Simulation summary

hybrid DFT (HSE06) run on orthorhombic Mg₃MoN₄ (space group #31), (010) biaxial strain, ε = -0.75% finished: lattice constant a = 6.660 Å, lattice constant b = 5.842 Å, lattice constant c = 5.185 Å, density = 3.702 g/cm³, mean distance to the nearest neighbour = 1.924 Å, shortest distance from Mo to its first shell of neighbours = 1.827 Å
r2SCAN+D3(BJ) run on triclinic C₁₂H₁₆Cl₄N₂O₆Pt (space group #2), pressure: 4 GPa finished: theoretical band gap = 1.68 eV
DFT (r2SCAN) run on SrZn2O3 (space group Immm) finished: theoretical band gap = 1.85 eV
DFT (r2SCAN) run on Sc3Ni (space group Cmcm), -1.5% biaxial strain in the (001) plane finished: longest distance from Sc to its first shell of neighbours = 2.607 Å, strain normal to the (001) plane = 1.400 %
SCAN0 run on Cs2BaSrTe2F2 (space group P4mm) finished: theoretical band gap = 2.70 eV
LDA (VWN) run on TiSHCl (space group R3m), -1.6% biaxial strain in the (0001) plane finished: theoretical band gap = 1.22 eV
HSE06+D3(BJ) run on monoclinic C₂H₈N₄O₃ (space group #14), pressure: 2 GPa finished: theoretical smallest direct gap = 6.996 eV
hybrid DFT (HSE06) run on rhombohedral SbSc₂Se (space group #166), (11-20) biaxial strain, ε = -2.4% finished: theoretical band gap = 0.00 eV
PET-OMat-S (machine-learned potential) run on orthorhombic Hg₃PbS₂Se₂ (space group #42) finished: bulk modulus = 40 GPa
PET-OMat-S (machine-learned potential) run on rhombohedral Al₃CoNi₂Ru₂ (space group #160) finished: bulk modulus = 182 GPa
DFT (PBEsol) run on orthorhombic AcBa₂Br₂LaO₄ (space group #38) finished: onset of strong absorption (10 per μm) = 4.593 eV, reflectance at 589 nm = 13.68 %, refractive index at 589 nm = 2.174, extinction coefficient at 589 nm = 0.000, refractive index at 193 nm = 2.540, extinction coefficient at 193 nm = 1.236
DFT (r2SCAN) run on monoclinic O₈PbSrZr₃ (space group #8) finished: volume = 15.6 Å³ per atom
SCAN run on cubic GaRhV₆ (space group #200) finished: density of states within about 0.2 eV of the Fermi level = 0.963 states/eV per atom
hybrid DFT (HSE06) run on tetragonal CrHfN (space group #129), ε_[001] = +2%, uniaxial finished: volume = 11.9 Å³ per atom
hybrid DFT (HSE06) run on monoclinic ordered ScNbFeSi₀.₅Ge₁.₅ (space group #8), (100) biaxial strain, ε = -0.75% finished: density of states within about 0.2 eV of the Fermi level = 0.450 states/eV per atom, energy relative to the unstrained cell = 1.642 meV/atom, mean in-plane stress, positive in tension = -2.234 GPa
DFT (r2SCAN) run on orthorhombic AuCuS (space group #63) finished: volume = 18.5 Å³ per atom